Simulation summary

Formula, System, Theory, Remark, Barrier height from the separately adsorbed reactants [eV]
*CH3CHO + *O → *CH2CHO + *OH on Ru(0001), -, r²SCAN+rVV10//rev-vdW-DF2, the same calculation in rev-vdW-DF2 missed its lab check, 1.26
the reaction MoCp2Cl2* + Si* → MoCp2Cl* + SiCl* on Mo(110), -, optB88-vdW//rev-vdW-DF2, "the same calculation in rev-vdW-DF2 missed its lab check; the barrier may be too low, as DFT didn't follow the whole path; the barrier may be far too high, as the path may not begin at the reactant's lowest pose", 1.28
Al(N(CH3)2)2* + NiCl2* → Al(N(CH3)2)2Cl* + NiCl* on the Al/Ni-terminated NiAl(110) surface, -, RPBE//rev-vdW-DF2, a lower minimum lies just before the saddle; the top lies below the separated reactants or products, -0.16
c-[C(CH2)CHCHCHCH]* + O* → c-[C(CH)CHCHCHCH]* + OH* on Rh(211), -, rev-vdW-DF2, this method missed its lab check, 1.22
conversion of adsorbed H2O and adsorbed iodine into adsorbed HI and adsorbed OH on Al/Sc-terminated Al3Sc(111), -, rev-vdW-DF2, this method missed its lab check, 0.93
the reaction Ti(CH3)2* + H* → Ti(CH3)* + CH4* on Si-terminated C54-TiSi2(111), -, RPBE//rev-vdW-DF2, "a lower path, on which other bonds change too, may exist", 0.74
reaction Co(tmeda)Cl2* + Si* → Co(tmeda)Cl* + SiCl* on Co/Si-terminated CoSi(100) precovered with 14.1 Si per nm², "1.56 nm² cell, tmeda: tetramethylethylenediamine", RPBE//rev-vdW-DF2, the surface itself rearranges; an adsorbed state may be short-lived, 0.63
step in which adsorbed Al(C2H5)3Cl and adsorbed Ta(CH3)3Cl react to give adsorbed Ta(C2H5)(CH3)3Cl and adsorbed Al(C2H5)2Cl on Al-terminated Al3Ta(110), -, r²SCAN+rVV10//rev-vdW-DF2, "the same calculation in rev-vdW-DF2 missed its lab check; the barrier may be too low, as DFT didn't follow the whole path; a much lower path may exist; an earlier saddle may be higher", 1.95
the reaction CH2CNCH* + O* → CH2CNC* + OH* on Ir(111), -, r²SCAN+rVV10//rev-vdW-DF2, the same calculation in rev-vdW-DF2 missed its lab check, 1.37
the reaction H2* + O* → OH* + H* on Si-terminated tetragonal WSi2(112), -, RPBE//rev-vdW-DF2, the surface itself rearranges, 0.83
reaction Ru(OH)* + H* → Ru* + H2O* on Ru/Si-terminated CsCl-type RuSi(110), -, optB88-vdW//rev-vdW-DF2, "the same calculation in rev-vdW-DF2 missed its lab check; the saddle is only one stage's, and another may be higher; DFT didn't follow the whole path", 1.02
Langmuir–Hinshelwood reaction of Ta(CH3)3(NH2)Cl2* with H* yielding Ta(CH3)2(NH2)Cl2* and CH4* on N-terminated epsilon-TaN(10-11), -, RPBE//rev-vdW-DF2, "a bond is so stretched that an adsorbate may be little more than its pieces; a pose with a barely broken bond is lower; the barrier may be far too high, as the path may not begin at the reactant's lowest pose; the path may not begin at the reactant's pose", 1.39
the reaction MoCl4* + H* → MoCl3* + HCl* on Mo/N-terminated β-Mo2N(001), -, r²SCAN+rVV10//rev-vdW-DF2, "the same calculation in rev-vdW-DF2 missed its lab check; may include the slab's own magnetism; only an estimate, as no saddle converged", 2.77
reaction CoCl* + H* → Co* + HCl* on Si-terminated CoSi2(111) precovered with 8.1 Cl per nm², 1.12 nm² cell, rev-vdW-DF2, "this method missed its lab check on clean surfaces' barriers; the layer rearranges into a higher form than its reference, and a lower one may exist; the surface itself rearranges; only an estimate, as no saddle converged", 1.16
the reaction NbBr2* + H* → NbBr* + HBr* on Si-terminated NbSi2(10-12), -, rev-vdW-DF2, this method missed its lab check; the surface itself rearranges, 1.86
reaction between adsorbed Al(CH3CH(CH2)CH3)2 and adsorbed TiF4 yielding Al(CH3CH(CH2)CH3)2F and TiF3 adsorbates on aluminum-terminated Al3Ti(110), -, RPBE//rev-vdW-DF2, "the barrier may be too low, as DFT didn't follow the whole path", 1.26
reaction Co(acac)* + O* → Co(CH3C(O)CHC(CH2)O)* + OH* on Co(0001), acac: acetylacetonate, optB88-vdW//rev-vdW-DF2, "the same calculation in rev-vdW-DF2 missed its lab check; the barrier may be too low, as DFT didn't follow the whole path", 1.03
reaction TiCpCl2* + AlH3Cl* → TiHCpCl2* + AlH2Cl* on Al-terminated γ-TiAl(110), -, RPBE//rev-vdW-DF2, "may include the slab's own magnetism; a bond is so stretched that an adsorbate may be little more than its pieces; the barrier may be far too high, as the path may not begin at the reactant's lowest pose; further bonds break past the saddle", 0.66
reaction SiCl* + H* → HCl* + Si* on Si-terminated Mo3Si(110), -, r²SCAN+rVV10//rev-vdW-DF2, "the same calculation in rev-vdW-DF2 missed its lab check; only an estimate, as no saddle converged", 1.31
reaction Mo(Cp)* + H* → Mo* + CpH* on Mo/Si-terminated tetragonal MoSi2(110), -, RPBE//rev-vdW-DF2, "the saddle has no imaginary mode on a rigid slab; the saddle is only one stage's, and another may be higher; DFT didn't follow the whole path", 2.42
reaction RuCp2* + H* → Ru(Cp)* + CpH* on Al-terminated RuAl(100), -, optB88-vdW//rev-vdW-DF2, "the same calculation in rev-vdW-DF2 missed its lab check; the path may rise further; only an estimate, as no saddle converged", 1.76
reaction W(C6H6)2* + O* → W(cyclo[CCHCHCHCHCH])(C6H6)* + OH* on W(110), -, rev-vdW-DF2, this method missed its lab check, 1.33
reaction Rh(acac)(CO)2* + H* → Rh(CO)2* + Hacac* on Al/Rh-terminated RhAl(110), "Hacac: acetylacetone (enol), acac: acetylacetonate", optB88-vdW//rev-vdW-DF2, "the same calculation in rev-vdW-DF2 missed its lab check; the saddle is only one stage's, and another may be higher; DFT didn't follow the whole path", 1.18